First-principles data

## tetragonal NbTi$_2$Y (P4/mmm)
r2SCAN results
interband contribution to ε$_2$ at 3 eV: 16
interband contribution to ε$_2$ at 5 eV: 7.6

## tetragonal Ir$_6$TaZr (P4/mmm)
r2SCAN results
interband contribution to ε$_2$ at 0.5 eV: 34
interband contribution to ε$_2$ at 0.75 eV: 26
interband contribution to ε$_2$ at 1 eV: 30
interband contribution to ε$_2$ at 1.25 eV: 37
interband contribution to ε$_2$ at 1.5 eV: 24
interband contribution to ε$_2$ at 2 eV: 19